Simulation summary

Mg$_{4}$Zn$_{4}$S$_{5}$Se$_{3}$ (P3m1, No. 156), Cu dopant on a Zn site (site 4 of 4), 1 in 12
functional: PBEsol
remark: doubtful: the moment doesn't fit the electron count, so bands are partly filled on this k-mesh
net μ$_{spin}$ per cell: 0.556 Bohr magnetons
largest on-site spin moment: 0.169 Bohr magnetons

HfSn$_{3}$S$_{8}$ (Pm, No. 6), Nb dopant on a Sn site (site 2 of 3), 1 in 6
functional: rVV10
remark: doubtful
net μ$_{spin}$ per cell: 0.333 Bohr magnetons
largest on-site spin moment: 0.133 Bohr magnetons

phosphorus(V) sulfide (P$_{2}$S$_{5}$) (C2/c, No. 15), Ge dopant on a P site, 1 in 8
functional: r2SCAN+D3(BJ)-ATM
net μ$_{spin}$ per cell: 1 Bohr magnetons
largest on-site spin moment: 0.365 Bohr magnetons

LaPS (Pnma, No. 62), Ge dopant on a P site, 1 in 8
functional: r2SCAN+D3(BJ)-ATM
remark: doubtful: the moment doesn't fit the electron count, so bands are partly filled on this k-mesh
net μ$_{spin}$ per cell: 0.876 Bohr magnetons
largest on-site spin moment: 0.160 Bohr magnetons